{"compound": "CsBaIrH6", "space_group": "F-43m", "system": "(110) surface, 5.8 Å film", "method": "vdW-DF", "surface formation energy [J/m²]": 0.29}
{"compound": "(0001)-oriented InAg3 surface", "space_group": "P63/mmc, No. 194", "system": "slab thickness = 9.5 Å", "method": "PET-OMat-S (machine-learned potential)", "surface formation energy [J/m²]": 0.60}
{"compound": "InGa4As4Sb", "space_group": "Imm2", "system": "(100) surface, 4.1 Å film", "method": "HSE", "surface formation energy [J/m²]": 0.47}
{"compound": "(1 0 1)-oriented CdO surface", "space_group": "I4/mcm, No. 140", "system": "slab thickness = 8.0 Å", "method": "MACE-MPA-0 (machine-learned potential)", "surface formation energy [J/m²]": 0.56, "expt.": "CdO (Fm-3m): mean surface energy 0.5 J/m² (rough surface enthalpy from heat of dissolution of powder, heat of solution calorimetry)"}
{"compound": "(1 1 0)-oriented AgTi2Zr3 surface", "space_group": "P4/mmm, No. 123", "system": "slab thickness = 6.5 Å", "method": "EAM (force field)", "surface formation energy [J/m²]": 1.46}
{"compound": "(0 1 0)-oriented Hg5BeTe6 surface", "space_group": "Cm, No. 8", "system": "slab thickness = 6.7 Å", "method": "BLYP", "remark": "doubtful: it includes the strain energy of another functional's geometry", "surface formation energy [J/m²]": 0.02}
{"compound": "(0 1 0)-oriented LaRb2CsF6 surface", "space_group": "C2/m, No. 12", "system": "slab thickness = 14.0 Å", "method": "HSE", "surface formation energy [J/m²]": 0.18}
{"compound": "(0 0 1)-oriented ZrScGe surface", "space_group": "P4/nmm, No. 129", "system": "slab thickness = 7.5 Å", "method": "r²SCAN", "surface formation energy [J/m²]": 1.01}
{"compound": "(0 0 1)-oriented Bi2LaSb2 surface", "space_group": "Cmcm, No. 63", "system": "slab thickness = 4.7 Å", "method": "HSE", "remark": "doubtful: it includes the strain energy of another functional's geometry", "surface formation energy [J/m²]": 0.47}
{"compound": "(10-11)-oriented CuRh4 surface", "space_group": "R-3m, No. 166", "system": "slab thickness = 6.9 Å", "method": "HSE", "remark": "doubtful: it includes the strain energy of another functional's geometry", "surface formation energy [J/m²]": 2.38}
{"compound": "(11-20)-oriented SnCuAuAg surface", "space_group": "P3m1, No. 156", "system": "slab thickness = 4.2 Å", "method": "GGA-PBEsol", "surface formation energy [J/m²]": 0.85}
{"compound": "(1 0 0)-oriented CdMg2S2Se surface", "space_group": "Cmc21, No. 36", "system": "slab thickness = 6.2 Å", "method": "GGA-PBEsol", "surface formation energy [J/m²]": 0.58}
{"compound": "(1 1 0)-oriented Ga5PtRh4 surface", "space_group": "P4/mmm, No. 123", "system": "slab thickness = 6.2 Å", "method": "r²SCAN", "surface formation energy [J/m²]": 1.43}
{"compound": "(11-20)-oriented GaZnAg2Ca4 surface", "space_group": "R-3m, No. 166", "system": "slab thickness = 5.1 Å", "method": "WC", "remark": "doubtful: it includes the strain energy of another functional's geometry", "surface formation energy [J/m²]": 0.82}
{"compound": "(11-20)-oriented Co3Mn3Si2 surface", "space_group": "R3m, No. 160", "system": "slab thickness = 5.9 Å", "method": "HSE", "remark": "doubtful: it includes the strain energy of another functional's geometry", "surface formation energy [J/m²]": 1.67}
{"compound": "(1 0 0)-oriented GaCuPt4 surface", "space_group": "C2/m, No. 12", "system": "slab thickness = 22.0 Å", "method": "r²SCAN", "surface formation energy [J/m²]": 1.78}
{"compound": "NbPd8", "space_group": "I4/mmm", "system": "(100) surface, 12.4 Å film", "method": "r²SCAN+D3(BJ)-ATM", "remark": "doubtful: it includes the strain energy of another functional's geometry", "surface formation energy [J/m²]": 2.21}
{"compound": "(0 1 0)-oriented WCr2MnO8 surface", "space_group": "Cmmm, No. 65", "system": "slab thickness = 9.6 Å", "method": "WC", "remark": "not the ground state; doubtful: it includes the strain energy of another functional's geometry", "surface formation energy [J/m²]": 0.64}
{"compound": "(1 0 0)-oriented In4CuPd surface", "space_group": "I422, No. 97", "system": "slab thickness = 9.9 Å", "method": "r²SCAN+SOC", "remark": "doubtful: it includes the strain energy of another functional's geometry", "surface formation energy [J/m²]": 0.77}
{"compound": "Ca3Pd2Au7", "space_group": "C2/m", "system": "(100) surface, 9.0 Å film", "method": "MS0", "remark": "doubtful: it includes the strain energy of another functional's geometry", "surface formation energy [J/m²]": 1.01}
{"compound": "(10-10)-oriented Al3ZnMg3Ge2 surface", "space_group": "P-62m, No. 189", "system": "slab thickness = 5.8 Å", "method": "HSE", "remark": "doubtful: it includes the strain energy of another functional's geometry", "surface formation energy [J/m²]": 0.91}
{"compound": "(0 1 0)-oriented PdIrNb2Si2 surface", "space_group": "Pmc21, No. 26", "system": "slab thickness = 14.6 Å", "method": "r²SCAN+D3(BJ)-ATM", "surface formation energy [J/m²]": 3.10}
{"compound": "ScNi8P2", "space_group": "C2/m", "system": "(001) surface, 13.4 Å film", "method": "HSE", "remark": "doubtful: it includes the strain energy of another functional's geometry", "surface formation energy [J/m²]": 1.76}
{"compound": "(1 0 0)-oriented HgCd4S4Te surface", "space_group": "Imm2, No. 44", "system": "slab thickness = 6.4 Å", "method": "r²SCAN+rVV10", "remark": "doubtful: it includes the strain energy of another functional's geometry", "surface formation energy [J/m²]": 0.49}